Formula, Case, Functional, Remark, "Removal energy (at the easiest site found, with any ligands taken from the surface) [eV]"
"4H-SiC(000-1) surface with every top C atom bearing one H, once 12.2 H/nm² have been adsorbed", "removal of one surface atom as SiH4(g), 0.98 nm² cell", r2SCAN+rVV10, "not checked against measurements; a rebuilt layer, which a real surface needn't reach; an upper bound; on the hexagonally stacked one of this polytype's two terraces", 3.85